| formula | case | theory | interatomic distance R(Ge-Cl) of the cleaving bond [Å] | Mayer bond order of the breaking Ge–Cl bond | interatomic distance R(H-N) of the cleaving bond [Å] | Mayer bond order of the breaking H–N bond | forming Ge–N bond length [Å] | Mayer bond order of the forming Ge-N bond |
|---|---|---|---|---|---|---|---|---|
| saddle point for the gas-phase GeCl4 + HN(CH3)2 → GeCl3N(CH3)2 + HCl protonolysis reaction | via the spin-singlet route | ωB97X-D3(BJ) | 3.20 | 0.19 | 1.15 | 0.60 | 1.90 | 0.82 |